compound; space group; system; theory; remark; result
ZrNb2CN2; P-3m1; Pb substituting for Zr, 1 in 4; r2SCAN meta-GGA; -; density of states within about 0.4 eV of the Fermi energy 0.336 states/eV per atom
HgZn5S3Se3; Pm, monoclinic; point defect Cl_S (next to 2 Hg and 2 Zn), 1-in-6 replacement; rev-vdW-DF2; doubtful: it includes the strain energy of another functional's geometry; energy of substitution 0.59 eV
InPd2SbBi; C2/m, monoclinic; -; DFT (PBEsol); -; formation energy -0.35 eV per atom
Ti2Ni2Ag; P4/mbm, tetragonal; point defect Zr_Ti, 1-in-12 replacement; GAM; -; energy of substitution -0.05 eV